DFT-r2SCAN predicts that IrRh5Ti2 [Pbam] has an absorption cross section per particle volume (C_abs/V) for a small sphere immersed in water, 400 to 700 nm of 6.3 μm²/μm³ and an absorption cross section per particle volume (C_abs/V) for a small sphere immersed in water, 700 to 1350 nm of 3.1 μm²/μm³.
DFT-r2SCAN gives face-centered cubic Sm an absorption cross section per particle volume (C_abs/V) for a small sphere immersed in water, 400 to 700 nm of 18 μm²/μm³ and an absorption cross section per particle volume (C_abs/V) for a small sphere immersed in water, 700 to 1350 nm of 4.5 μm²/μm³.